First-principles data

hybrid DFT (HSE06) run on Mn3CrTe8 (R-3m) finished: computed E_g = 0.0 eV
hybrid DFT (HSE06) run on Na5Zr2F13 (C2/m) finished: computed E_g = 8.6 eV
hybrid DFT (HSE06) run on Sr3InRhO6 (R-3c) finished: computed E_g = 3.3 eV
hybrid DFT (HSE06) run on ScAgAu4 (C2/m) finished: computed E_g = 0.0 eV
hybrid DFT (HSE06) run on K2YUS4 (P2/m) finished: computed E_g = 0.7 eV
hybrid DFT (HSE06) run on C3Se2Cl4 (P2_1/m) finished: computed E_g = 2.5 eV
hybrid DFT (HSE06) run on MgGa8Al2 (Cmmm) finished: computed E_g = 0.0 eV
hybrid DFT (HSE06) run on CsSrCrS4 (P21/m) finished: computed E_g = 0.9 eV
DFT (r2SCAN) run on Y2ScMgO (P4/mmm) finished: computed E_g = 0.0 eV
hybrid DFT (HSE06) run on Rh5AuIn4 (P4/mmm) finished: computed E_g = 0.0 eV
r2SCAN+U run on LiV2(PO4)(P2O7) (C2) finished: computed E_g = 1.4 eV
DFT (r2SCAN) run on Mn2Ni4Zn2C (I4/mmm) finished: computed E_g = 0.0 eV
hybrid DFT (HSE06) run on Y2FePdC (P4/mmm) finished: computed E_g = 0.0 eV
hybrid DFT (HSE06) run on GeSb3Te6 (P2_1/m) finished: computed E_g = 0.0 eV
hybrid DFT (HSE06) run on CaFe4O6 (Cmcm) finished: computed E_g = 1.5 eV
hybrid DFT (HSE06) run on CaAgAs (P6_3/mmc) finished: computed E_g = 0.3 eV
hybrid DFT (HSE06) run on Mo4O11 (P1) finished: computed E_g = 0.6 eV
r2SCAN+rVV10 run on CsTl2CuBr5 (I4/mcm) finished: computed E_g = 0.0 eV
hybrid DFT (HSE06) run on TlHP2O6 (P-1) finished: computed E_g = 5.6 eV
hybrid DFT (HSE06) run on KCrSnSe4 (Pm) finished: computed E_g = 1.1 eV
hybrid DFT (HSE06) run on C16H8Br2N2 (Cc) finished: computed E_g = 2.9 eV
DFT (r2SCAN) run on Na2CeF6 (P321) finished: computed E_g = 2.7 eV
hybrid DFT (HSE06) run on CeInSn2Br8 (P2/m) finished: computed E_g = 2.5 eV
hybrid DFT (HSE06) run on C8H7N3O3S (P-1) finished: computed E_g = 4.1 eV
hybrid DFT (HSE06) run on BaCuTaS4 (P2_1/m) finished: computed E_g = 2.1 eV
hybrid DFT (HSE06) run on Cs3Pb2I3Br4 (Immm) finished: computed E_g = 2.4 eV
hybrid DFT (HSE06) run on La2O2(CO3) (C2/c) finished: computed E_g = 5.5 eV
r2SCAN+rVV10 run on AgInSnTe4 (I-4) finished: computed E_g = 0.9 eV
DFT (r2SCAN) run on BaRh2Si2 (Fddd) finished: computed E_g = 0.0 eV
hybrid DFT (HSE06) run on Rb2FeCl4 (I4/mmm) finished: computed E_g = 4.0 eV
hybrid DFT (HSE06) run on Na4MgTeO6 (C2) finished: computed E_g = 4.6 eV
DFT (r2SCAN) run on Ti6NiGe2 (P-62m) finished: computed E_g = 0.0 eV